First-principles data

compound & symmetry & system & method & result \\
\hline
monoclinic GaSr2P2O8F2 & P21/c, #14 & -0.75% biaxial strain in the (001) plane & r²SCAN & V/N 12.7 Å³ per atom \\
B11 AgTi & P4/nmm, #129 & +0.8% uniaxial strain along [110] & LDA & calculated bandgap 0.00 eV \\